{"compound": "Ni8Pd", "space_group": "I4/mmm", "method": "PBEsol", "minority-spin electron-phonon coupling constant λ": 0.33, "transport EPC parameter in the minority spin channel": 0.37}